Calculated properties

Calculations on SnPbZn<sub>2</sub> in Pm with DFT-PBE yield an average distance from the Sn site to its 7 nearest neighbors of 3.054 angstrom.

Calculations on Sn<sub>2</sub>TeO<sub>5</sub> in C2/c with DFT-PBEsol yield an average distance from the Sn site to its 7 nearest neighbors of 2.623 angstrom.